DFT (r2SCAN) gives Sc6ZnP2S3 in C2/m a width of the photon-energy range with hyperbolic dispersion of 0.00 eV and a mean interband ε″ (800–2500 nm) of 27.
DFT (r2SCAN) predicts that Sr2Mg3Ir2 in C2/m, no. 12 has a width of the photon-energy range with hyperbolic dispersion of 0.00 eV and a mean interband ε″ (800–2500 nm) of 35.
DFT (r2SCAN) gives Ba2Zn3Ga in Fmmm, no. 69 a width of the photon-energy range with hyperbolic dispersion of 0.00 eV and a mean interband ε″ (800–2500 nm) of 35.
r²SCAN+rVV10 predicts that Ni5GeSe2 in I4/mmm has a width of the photon-energy range with hyperbolic dispersion of 0.00 eV and a mean interband ε″ (800–2500 nm) of 33.
DFT (r2SCAN) gives SrYPt2 in P4/mmm, no. 123 a width of the photon-energy range with hyperbolic dispersion of 0.00 eV and a mean interband ε″ (800–2500 nm) of 13.
DFT (r2SCAN) predicts that MgPd2Al5 in Immm, no. 71 has a width of the photon-energy range with hyperbolic dispersion of 0.00 eV and a mean interband ε″ (800–2500 nm) of 43.
DFT (r2SCAN) gives Mg2IrZn in Pmmn a width of the photon-energy range with hyperbolic dispersion of 0.00 eV and a mean interband ε″ (800–2500 nm) of 36.
DFT (r2SCAN) predicts that Y2MgCu in Cmcm, no. 63 has a width of the photon-energy range with hyperbolic dispersion of 0.00 eV and a mean interband ε″ (800–2500 nm) of 35.
DFT (r2SCAN) gives YScCu4 in Immm, no. 71 a width of the photon-energy range with hyperbolic dispersion of 0.00 eV and a mean interband ε″ (800–2500 nm) of 45.
DFT (r2SCAN) predicts that In3Sn in C2/m, no. 12 has a width of the photon-energy range with hyperbolic dispersion of 0.00 eV and a mean interband ε″ (800–2500 nm) of 62.
DFT (r2SCAN) gives Ca3Au4In2 in C2/m, no. 12 a width of the photon-energy range with hyperbolic dispersion of 0.00 eV and a mean interband ε″ (800–2500 nm) of 33.
DFT (r2SCAN) gives SrCuAg in I-4m2, no. 119 a width of the photon-energy range with hyperbolic dispersion of 0.00 eV and a mean interband ε″ (800–2500 nm) of 24.